Calculated properties

Formula  Space group  Theory  Result
HfZrPd4Ga2  P-6m2  r²SCAN  d_NN(Pd–Ga) 2.58 Å; d_NN(Hf–Pd) 2.83 Å; d_NN(Zr–Pd) 2.84 Å
AgNi2F6  P-1  r2SCAN+U  d_NN(Ni–F) 1.95 Å; d_NN(Ag–F) 2.11 Å
Ca2Pt2As  Immm  r²SCAN  d_NN(Pt–As) 2.61 Å; d_NN(Ca–Pt) 2.99 Å
La2PTe  R-3m  r2SCAN+rVV10  d_NN(La–P) 2.99 Å; d_NN(La–Te) 3.28 Å
Ti2FeRu4RhB2  P2/m  r²SCAN  d_NN(Ru–B) 2.13 Å; d_NN(Rh–B) 2.17 Å; d_NN(Fe–Ru) 2.52 Å; d_NN(Fe–Rh) 2.53 Å; d_NN(Ti–B) 2.54 Å
PtCu5Au4  P4/mmm  r²SCAN  d_NN(Pt–Cu) 2.61 Å; d_NN(Cu–Au) 2.69 Å
CaRu2Al9  P6/mmm  r²SCAN  d_NN(Ru–Al) 2.46 Å; Ca–Ca nearest-neighbor distance 3.25 Å
Sr4FeRh2O9  P321  r2SCAN+U  d_NN(Rh–O) 1.98 Å; d_NN(Fe–O) 2.05 Å; d_NN(Sr–O) 2.41 Å
Rb2Nd2ZrSe6  C2/m  r2SCAN+rVV10  d_NN(Zr–Se) 2.72 Å; d_NN(Nd–Se) 2.94 Å; d_NN(Rb–Se) 3.40 Å
C13H11Cl2N2Sb  P2_1/m  r2SCAN+rVV10  d_NN(H–C) 1.08 Å; d_NN(N–C) 1.33 Å; C–C nearest-neighbor distance 1.36 Å; d_NN(C–Sb) 2.14 Å; d_NN(H–Cl) 2.55 Å
Li4P2S6  P-3m1  r²SCAN  d_NN(P–S) 2.03 Å; d_NN(Li–S) 2.59 Å
LaCl2F  C2/c  r²SCAN  d_NN(La–F) 2.30 Å; d_NN(La–Cl) 2.95 Å
Co3Ni4Pt4  Immm  r²SCAN  d_NN(Co–Pt) 2.54 Å; d_NN(Co–Ni) 2.55 Å; Ni–Ni nearest-neighbor distance 2.55 Å; d_NN(Ni–Pt) 2.55 Å
SrPtGe  I4_1md  r²SCAN  d_NN(Pt–Ge) 2.45 Å; d_NN(Sr–Pt) 3.19 Å
FeCo4Pt3  Immm  r²SCAN  Co–Co nearest-neighbor distance 2.49 Å; d_NN(Co–Pt) 2.56 Å; d_NN(Fe–Pt) 2.65 Å
Nb3Fe8Pt  P3m1  r²SCAN  Fe–Fe nearest-neighbor distance 2.39 Å; d_NN(Nb–Fe) 2.75 Å; d_NN(Fe–Pt) 2.78 Å
K4ScPu3S8  R-3m  r2SCAN+rVV10  d_NN(Sc–S) 2.66 Å; d_NN(Pu–S) 2.79 Å; d_NN(K–S) 3.15 Å
C4H6N4O4  P-1  r2SCAN+rVV10  d_NN(H–N) 1.01 Å; d_NN(C–H) 1.08 Å; d_NN(C–O) 1.22 Å; d_NN(O–N) 1.25 Å; d_NN(C–N) 1.32 Å
Cs3Tl3PbCl8  R-3m  r2SCAN+rVV10  d_NN(Pb–Cl) 2.91 Å; d_NN(Tl–Cl) 3.20 Å; d_NN(Cs–Cl) 3.41 Å
PdPtAuB  R3m  r²SCAN  d_NN(Pt–B) 2.09 Å; d_NN(Pd–B) 2.22 Å; d_NN(Pd–Au) 2.82 Å
C13H16N2O3Pd  P-1  r2SCAN+rVV10  d_NN(N–H) 1.03 Å; d_NN(H–C) 1.08 Å; d_NN(N–C) 1.15 Å; d_NN(C–O) 1.24 Å; C–C nearest-neighbor distance 1.38 Å; d_NN(Pd–C) 1.96 Å
Np3PuO8  Pm-3m  r²SCAN  d_NN(Np–O) 2.35 Å; d_NN(Pu–O) 2.35 Å
MgNi4Zn8  I4/mmm  r²SCAN  d_NN(Ni–Zn) 2.44 Å; d_NN(Mg–Zn) 2.76 Å
VB  I4_1/amd  r²SCAN  B–B nearest-neighbor distance 1.80 Å; d_NN(V–B) 2.22 Å
Ag2AuNpCl8  P-1  r2SCAN+U  d_NN(Au–Cl) 2.38 Å; d_NN(Ag–Cl) 2.55 Å; d_NN(Np–Cl) 2.59 Å
K3LiTl2I6  C2/m  r2SCAN+rVV10  d_NN(Li–I) 3.16 Å; d_NN(K–I) 3.42 Å; d_NN(Tl–I) 3.44 Å
Rb3Ba2NpSe6  C2/m  r2SCAN+rVV10  d_NN(Np–Se) 2.78 Å; d_NN(Ba–Se) 3.24 Å; d_NN(Rb–Se) 3.38 Å
Nd3TaO7  Cmcm  r²SCAN  d_NN(Ta–O) 1.98 Å; d_NN(Nd–O) 2.30 Å
CrV3S6  P6322  r²SCAN  d_NN(V–S) 2.37 Å; d_NN(Cr–S) 2.39 Å
Ca2CoWO6  R3  r2SCAN+U  d_NN(W–O) 1.90 Å; d_NN(Co–O) 2.05 Å; d_NN(Ca–O) 2.30 Å
CaAg2Zn2  I4/mmm  r²SCAN  d_NN(Ag–Zn) 2.54 Å; d_NN(Ca–Zn) 3.23 Å
MgTaNi2  P4/mmm  r²SCAN  d_NN(Ta–Ni) 2.64 Å; d_NN(Mg–Ni) 2.65 Å